Calculated properties

Compound	System	Theory	Remark	Result
lone tin atom on a free-standing one-layer 1H-MoSe2 membrane with a small pore of two neighbouring missing Se columns	at the first-order saddle point of the penetration path	r²SCAN+rVV10	-	distance from the sheet's mid-plane 1.64 Å; net Bader charge of Sn 0.22 e; Hirshfeld magnetic moment of Sn 0.00 Bohr magnetons; total spin moment of the cell 0 Bohr magnetons; minimum Sn–Mo separation 2.65 Å; energy penalty for distorting the sheet 2.12 eV
one Mo atom on free-standing graphene with a Stone-Wales defect	at its final position after adsorption	r²SCAN+rVV10	this method missed its lab check	distance from the sheet's mid-plane 1.32 Å
single Re atom on free-standing graphene with an O-doped divacancy (4 rim C atoms replaced by O)	at its final position after adsorption	r²SCAN+rVV10	this method missed its lab check	distance from the sheet's mid-plane 0.39 Å
one Bi atom on free-standing monolayer h-BN with a four-atom hole (one B and its three neighbours)	where it lands	r²SCAN+rVV10	this method missed its lab check	distance from the sheet's mid-plane 1.94 Å
lone tantalum atom on a free-standing one-layer 1H-WSe2 membrane with a small pore of two neighbouring missing Se columns	at the first-order saddle point of the penetration path	r²SCAN+rVV10	-	distance from the sheet's mid-plane 0.85 Å; net Bader charge of Ta 0.89 e; Hirshfeld magnetic moment of Ta 0.23 Bohr magnetons; total spin moment of the cell 1 Bohr magnetons; minimum Ta–W separation 2.47 Å; minimum Ta–Se separation 2.68 Å
one Au atom on free-standing pristine monolayer h-BN, at 2% biaxial tension	at the transition state for passing through	r²SCAN+rVV10	-	distance from the sheet's mid-plane 0.02 Å; net Bader charge of Au 0.09 e; Hirshfeld magnetic moment of Au 0.24 Bohr magnetons; total spin moment of the cell 1 Bohr magnetons; minimum Au–N separation 2.00 Å; minimum Au–B separation 2.02 Å
one Re atom on free-standing pristine monolayer 1H-MoSe2	at its deepest site	r²SCAN+rVV10	-	distance from the sheet's mid-plane 0.00 Å; net Bader charge of Re 0.51 e; Hirshfeld magnetic moment of Re 0.49 Bohr magnetons; total spin moment of the cell 1 Bohr magnetons; minimum Re–Se separation 2.46 Å; minimum Re–Mo separation 2.49 Å
single Au atom on free-standing graphene with a mono-H-terminated divacancy (4 rim atoms, one H each)	at its final position after adsorption	r²SCAN+rVV10	this method missed its lab check	distance from the sheet's mid-plane 2.50 Å
Ag single atom on defective free-standing 1H-TaS2 monolayer with one missing Ta atom	at its final position after adsorption	rev-vdW-DF2	the same calculation in r2SCAN+rVV10 missed its lab check	distance from the sheet's mid-plane 1.89 Å
one Mn atom adsorbed on 6% biaxially tensile-strained free-standing monolayer h-BN with a single B vacancy	at its final position after adsorption	r²SCAN+rVV10	this method missed its lab check	distance from the sheet's mid-plane 0.31 Å
isolated Pd atom on free-standing monolayer 1H-MoS2 with one Re-for-Mo substitution	at the first-order saddle point of the penetration path	r²SCAN+rVV10	-	distance from the sheet's mid-plane 0.00 Å; net Bader charge of Pd 0.06 e; Hirshfeld magnetic moment of Pd 0.11 Bohr magnetons; total spin moment of the cell 1 Bohr magnetons; minimum Pd–S separation 2.31 Å; minimum Pd–Re separation 2.47 Å
one Ga atom on free-standing graphene with a 21.8° tilt boundary of pentagons and heptagons	at the transition state for passing through	r²SCAN+rVV10	-	distance from the sheet's mid-plane 0.06 Å; net Bader charge of Ga 1.39 e; Hirshfeld magnetic moment of Ga 0.00 Bohr magnetons; total spin moment of the cell 0 Bohr magnetons; minimum Ga–C separation 1.75 Å; energy penalty for distorting the sheet 8.00 eV
one Sb atom on free-standing monolayer 1H-MoS2 with three empty S columns about one ring	at the transition state for passing through	r²SCAN+rVV10	-	distance from the sheet's mid-plane 0.00 Å; net Bader charge of Sb -0.63 e; Hirshfeld magnetic moment of Sb 0.00 Bohr magnetons; total spin moment of the cell 1 Bohr magnetons; minimum Sb–Mo separation 2.52 Å; energy penalty for distorting the sheet 3.12 eV
single Zr atom on freestanding pristine monolayer 1H-TaS2	at its final position after adsorption	rev-vdW-DF2	the same calculation in r2SCAN+rVV10 missed its lab check	distance from the sheet's mid-plane 2.48 Å
single Na adatom on free-standing pristine monolayer 1H-MoS2 under 2% biaxial tensile strain	at its final position after adsorption	r²SCAN+rVV10	this method missed its lab check	distance from the sheet's mid-plane 3.55 Å
one Pd atom on free-standing graphene with a single C vacancy	at the transition state for passing through	r²SCAN+rVV10	-	distance from the sheet's mid-plane 0.36 Å; net Bader charge of Pd 0.39 e; Hirshfeld magnetic moment of Pd 0.00 Bohr magnetons; total spin moment of the cell 0 Bohr magnetons; minimum Pd–C separation 1.81 Å; energy penalty for distorting the sheet 2.59 eV
one bismuth atom on an unsupported 1T-HfSe2 monolayer with two selenium vacancies, one on each side, at the closest possible distance	at the first-order saddle point of the penetration path	r²SCAN+rVV10	-	distance from the sheet's mid-plane 0.00 Å; net Bader charge of Bi -0.48 e; minimum Bi–Hf separation 2.70 Å; energy penalty for distorting the sheet 1.11 eV
single Na atom on free-standing graphene with a mono-H-terminated divacancy (4 rim atoms, one H each)	at its final position after adsorption	r²SCAN+rVV10	this method missed its lab check	distance from the sheet's mid-plane 2.15 Å
one Ar atom on free-standing graphene with a six-atom hole (one ring) whose 6 rim atoms are replaced by O	at the transition state for passing through	r²SCAN+rVV10	-	distance from the midplane of the sheet 0.00 Å; distance to the defect center projected onto the sheet plane 0.00 Å; net Bader charge of argon 0.00 e; distance from the guest Ar to the nearest O atom in the sheet 2.84 Å; in-plane dilation Δr of the opening, as the mean displacement of the closest atoms away from the guest 0.02 Å; maximum displacement d_max of any atom in the sheet 0.02 Å
one Ni atom on free-standing pristine monolayer 1T-HfSe2	where it lands	r²SCAN+rVV10	this method missed its lab check	distance from the sheet's mid-plane 1.74 Å
single Au adatom on free-standing pristine monolayer 1H-WSe2 under 6% biaxial tensile strain	at the first-order saddle point of the penetration path	r²SCAN+rVV10	-	distance from the sheet's mid-plane 1.09 Å; net Bader charge of Au -0.28 e; Hirshfeld magnetic moment of Au 0.04 Bohr magnetons; total spin moment of the cell 1 Bohr magnetons; minimum Au–Se separation 2.44 Å; minimum Au–W separation 2.61 Å
one Zn atom on free-standing graphene with a single C vacancy whose 3 rim atoms are replaced by N	where it lands	r²SCAN+rVV10	this method missed its lab check	distance from the sheet's mid-plane 1.45 Å
Cs (single atom) / free-standing pristine hexagonal SiO2 bilayer	at the first-order saddle point of the penetration path	r²SCAN+rVV10	-	distance from the sheet's mid-plane 1.91 Å; net Bader charge of Cs 0.80 e; Hirshfeld magnetic moment of Cs 0.06 Bohr magnetons; total spin moment of the cell 1 Bohr magnetons; minimum Cs–O separation 2.73 Å; minimum Cs–Si separation 3.14 Å
one Sr atom on defect-free freestanding single-layer 1T-SnS2	at the first-order saddle point of the penetration path	r²SCAN+rVV10	-	distance from the sheet's mid-plane 1.77 Å; net Bader charge of Sr 1.55 e; Hirshfeld magnetic moment of Sr 0.00 Bohr magnetons; total spin moment of the cell 0 Bohr magnetons; minimum Sr–S separation 2.74 Å; energy penalty for distorting the sheet 6.13 eV